Nb4CN3 (P3m1) / PET-MAD-S 1.6 (machine-learned potential) / polycrystalline shear modulus in the Voigt-Reuss-Hill approximation: 21.32 GPa / Hill Young's modulus EH: 61.87 GPa / elastic tensor component C11: 212.6 GPa / elastic tensor component C12: 196.1 GPa / elastic tensor component C13: 202.9 GPa / elastic tensor component C33: 324.5 GPa
SnCs₄S₄ (#215) / LDA / polycrystalline shear modulus in the Voigt-Reuss-Hill approximation: 9.96 GPa / Hill Young's modulus EH: 26.41 GPa / elastic tensor component C11: 42.08 GPa / elastic tensor component C12: 16.72 GPa / elastic tensor component C44: 8.47 GPa
Ga₂PAs (#156), on the lattice of Al2PAs / PBEsol / polycrystalline shear modulus in the Voigt-Reuss-Hill approximation: 46.64 GPa / Hill Young's modulus EH: 115.1 GPa / elastic tensor component C11: 139.9 GPa / elastic tensor component C12: 44.39 GPa / elastic tensor component C13: 28.98 GPa
PtFeMn (#8) / PET-OMat-S (machine-learned potential) (remark: doubtful) / polycrystalline shear modulus in the Voigt-Reuss-Hill approximation: 53.71 GPa / Hill Young's modulus EH: 144.2 GPa / maximum zone-centre phonon frequency ω_max of the modelled cell: 271.7 cm-1 / Poisson's ratio (Hill): 0.342 / longitudinal wave velocity of the polycrystalline aggregate: 4.300 km s⁻¹ / polycrystalline shear wave velocity: 2.105 km s⁻¹
Al₂BiLaO₆ (#123) / LDA / polycrystalline shear modulus in the Voigt-Reuss-Hill approximation: 140.1 GPa / Hill Young's modulus EH: 346.9 GPa / elastic tensor component C11: 373.4 GPa / elastic tensor component C12: 144.3 GPa / elastic tensor component C13: 142.5 GPa
CsCl-type InRh / MACE-MPA-0 (machine-learned potential) / polycrystalline shear modulus in the Voigt-Reuss-Hill approximation: 46.77 GPa / Hill Young's modulus EH: 126.5 GPa / elastic tensor component C11: 172.8 GPa / elastic tensor component C12: 127.1 GPa / elastic tensor component C44: 75.26 GPa / Poisson's ratio (Hill): 0.352
Sn₂GeSiN₄ (#26) / PET-OMAD-S (machine-learned potential) / polycrystalline shear modulus in the Voigt-Reuss-Hill approximation: 79.59 GPa / Hill Young's modulus EH: 196.8 GPa / Poisson's ratio (Hill): 0.237 / longitudinal wave velocity of the polycrystalline aggregate: 6.102 km s⁻¹ / polycrystalline shear wave velocity: 3.584 km s⁻¹ / Debye characteristic temperature from elastic data: 500.4 K
GaBAsSb (#160) / PET-OMat-S (machine-learned potential) / polycrystalline shear modulus in the Voigt-Reuss-Hill approximation: 48.14 GPa / Hill Young's modulus EH: 118.7 GPa / elastic tensor component C11: 142.0 GPa / elastic tensor component C12: 40.68 GPa / elastic tensor component C13: 34.17 GPa / elastic tensor component C33: 165.1 GPa
SnTlKF₆ (#156) / PBE / polycrystalline shear modulus in the Voigt-Reuss-Hill approximation: 6.19 GPa / Hill Young's modulus EH: 17.01 GPa / elastic tensor component C11: 40.02 GPa / elastic tensor component C12: 18.94 GPa / elastic tensor component C13: 13.85 GPa
wurtzite CdTe (#186) / PET-OMat-S (machine-learned potential) / polycrystalline shear modulus in the Voigt-Reuss-Hill approximation: 12.80 GPa / Hill Young's modulus EH: 33.93 GPa / elastic tensor component C11: 50.99 GPa / elastic tensor component C12: 26.73 GPa / elastic tensor component C13: 19.30 GPa / elastic tensor component C33: 57.93 GPa; vs measured: CdTe (F-43m): shear modulus = 14.2 GPa; CdTe (zincblende, F-43m): Young's modulus = 37 GPa
cubic BSb / PBE / polycrystalline shear modulus in the Voigt-Reuss-Hill approximation: 84.66 GPa / Hill Young's modulus EH: 197.1 GPa / elastic tensor component C11: 184.2 GPa / elastic tensor component C12: 54.43 GPa / elastic tensor component C44: 101.1 GPa
AlCdTi₄C₂ (#187) / MACE-MPA-0 (machine-learned potential) / polycrystalline shear modulus in the Voigt-Reuss-Hill approximation: 70.83 GPa / Hill Young's modulus EH: 178.4 GPa / elastic tensor component C11: 239.9 GPa / elastic tensor component C12: 94.35 GPa / elastic tensor component C13: 61.60 GPa / elastic tensor component C33: 205.7 GPa
Ge₃Si (#187) / MACE-MPA-0 (machine-learned potential) / polycrystalline shear modulus in the Voigt-Reuss-Hill approximation: 44.50 GPa / Hill Young's modulus EH: 112.2 GPa / elastic tensor component C11: 140.8 GPa / elastic tensor component C12: 51.57 GPa / elastic tensor component C13: 39.39 GPa / elastic tensor component C33: 160.1 GPa
MgSiAs₂ (#166) / MACE-MPA-0 (machine-learned potential) / polycrystalline shear modulus in the Voigt-Reuss-Hill approximation: 38.93 GPa / Hill Young's modulus EH: 99.34 GPa / elastic tensor component C11: 130.2 GPa / elastic tensor component C12: 48.30 GPa / elastic tensor component C13: 47.63 GPa / elastic tensor component C33: 118.0 GPa
lonsdaleite Si / vdW-DF-cx / polycrystalline shear modulus in the Voigt-Reuss-Hill approximation: 57.59 GPa / Hill Young's modulus EH: 142.1 GPa / elastic tensor component C11: 175.5 GPa / elastic tensor component C12: 51.65 GPa / elastic tensor component C13: 35.16 GPa; vs measured: Si (Fd-3m): shear modulus = 66.6 GPa (isotropic aggregate from single-crystal elastic data); Si (phase not stated): Young's modulus = 164 GPa (polycrystal, indentation modulus, as-grown fluidized-bed granules, nanoindentation)
CuAl3 (Pm-3m) / PET-MAD-S 1.6 (machine-learned potential) / polycrystalline shear modulus in the Voigt-Reuss-Hill approximation: 43.77 GPa / Hill Young's modulus EH: 114.5 GPa / elastic tensor component C11: 169.9 GPa / elastic tensor component C12: 64.31 GPa / elastic tensor component C44: 38.60 GPa / Poisson's ratio (Hill): 0.308
MgGeN₂ (#156) / r2SCAN / polycrystalline shear modulus in the Voigt-Reuss-Hill approximation: 78.82 GPa / Hill Young's modulus EH: 200.0 GPa / elastic tensor component C11: 270.2 GPa / elastic tensor component C12: 98.99 GPa / elastic tensor component C13: 66.88 GPa
AlInAsSb (#25), on the lattice of GaAlAsSb / PBEsol / polycrystalline shear modulus in the Voigt-Reuss-Hill approximation: 25.25 GPa / Hill Young's modulus EH: 68.82 GPa
NbW₂Ta (#47) / PET-MAD-S 1.6 (machine-learned potential) / polycrystalline shear modulus in the Voigt-Reuss-Hill approximation: 72.10 GPa / Hill Young's modulus EH: 191.2 GPa / Poisson's ratio (Hill): 0.326 / longitudinal wave velocity of the polycrystalline aggregate: 4.211 km s⁻¹ / polycrystalline shear wave velocity: 2.139 km s⁻¹ / Debye characteristic temperature from elastic data: 278.1 K
MoNb₅C₃As₃ (#156) / PET-MAD-S 1.6 (machine-learned potential) / polycrystalline shear modulus in the Voigt-Reuss-Hill approximation: 94.57 GPa / Hill Young's modulus EH: 245.1 GPa / elastic tensor component C11: 305.1 GPa / elastic tensor component C12: 118.0 GPa / elastic tensor component C13: 156.3 GPa / elastic tensor component C33: 340.0 GPa
VZrN₂ (#123) / MACE-MPA-0 (machine-learned potential) (remark: not the ground state) / polycrystalline shear modulus in the Voigt-Reuss-Hill approximation: 100.7 GPa / Hill Young's modulus EH: 263.7 GPa / elastic tensor component C11: 364.9 GPa / elastic tensor component C12: 171.3 GPa / elastic tensor component C13: 144.4 GPa / elastic tensor component C33: 421.4 GPa
NaP₂SbSe₆ (#5) / MACE-MPA-0+D3(BJ) (machine-learned potential) / polycrystalline shear modulus in the Voigt-Reuss-Hill approximation: 8.79 GPa / Hill Young's modulus EH: 23.56 GPa / Poisson's ratio (Hill): 0.340
YIn₃Sc₂N₆ (#8) / PET-OMat-S (machine-learned potential) / polycrystalline shear modulus in the Voigt-Reuss-Hill approximation: 91.44 GPa / Hill Young's modulus EH: 230.7 GPa
Sc3B2N5 (C2/m) / PET-OMAD-S (machine-learned potential) / polycrystalline shear modulus in the Voigt-Reuss-Hill approximation: 65.93 GPa / Hill Young's modulus EH: 171.9 GPa
Al₅Co₃Ir₂ (#187) / PET-OMat-S (machine-learned potential) / polycrystalline shear modulus in the Voigt-Reuss-Hill approximation: 38.24 GPa / Hill Young's modulus EH: 103.4 GPa / elastic tensor component C11: 246.2 GPa / elastic tensor component C12: 98.60 GPa / elastic tensor component C13: 64.25 GPa / elastic tensor component C33: 148.0 GPa
TiPN₃ (#38) / AM05 / polycrystalline shear modulus in the Voigt-Reuss-Hill approximation: 65.72 GPa / Hill Young's modulus EH: 176.1 GPa / Poisson's ratio (Hill): 0.340 / longitudinal wave velocity of the polycrystalline aggregate: 9.264 km s⁻¹ / polycrystalline shear wave velocity: 4.566 km s⁻¹
GaB₂As₃ (#156), on the lattice of AlB2As3 / SevenNet-l3i5 (machine-learned potential) / polycrystalline shear modulus in the Voigt-Reuss-Hill approximation: 40.72 GPa / Hill Young's modulus EH: 103.6 GPa / elastic tensor component C11: 120.1 GPa / elastic tensor component C12: 32.90 GPa / elastic tensor component C13: 53.45 GPa / elastic tensor component C33: 183.4 GPa
L12 TiPt3 (Pm-3m), on the lattice of TiAl3 / EAM (force field) / polycrystalline shear modulus in the Voigt-Reuss-Hill approximation: 3.85 GPa / Hill Young's modulus EH: 11.41 GPa / elastic tensor component C11: 102.1 GPa / elastic tensor component C12: 98.84 GPa / elastic tensor component C44: 6.80 GPa / Poisson's ratio (Hill): 0.481
Fe₅Mn₃ (#35) / MACE-MPA-0 (machine-learned potential) / polycrystalline shear modulus in the Voigt-Reuss-Hill approximation: 85.42 GPa / Hill Young's modulus EH: 210.4 GPa
AlGa₅As₆ (#146) / PET-OMat-S (machine-learned potential) / polycrystalline shear modulus in the Voigt-Reuss-Hill approximation: 38.35 GPa / Hill Young's modulus EH: 94.79 GPa / elastic tensor component C11: 115.2 GPa / elastic tensor component C12: 39.56 GPa / elastic tensor component C13: 23.59 GPa / elastic tensor component C33: 134.6 GPa
MoSSe (#156) / rev-vdW-DF2 / polycrystalline shear modulus in the Voigt-Reuss-Hill approximation: 34.31 GPa / Hill Young's modulus EH: 84.38 GPa / elastic tensor component C11: 182.1 GPa / elastic tensor component C12: 9.32 GPa / elastic tensor component C13: 30.06 GPa / elastic tensor component C33: 46.19 GPa
GeSSe (#5), C2 order / PET-OMAD-S (machine-learned potential) / polycrystalline shear modulus in the Voigt-Reuss-Hill approximation: 11.12 GPa / Hill Young's modulus EH: 27.47 GPa / maximum zone-centre phonon frequency ω_max of the modelled cell: 379.4 cm-1 / configurational energy (I212121 ordering taken as zero): 2.054 meV per atom / Poisson's ratio (Hill): 0.235 / longitudinal wave velocity of the polycrystalline aggregate: 2.816 km s⁻¹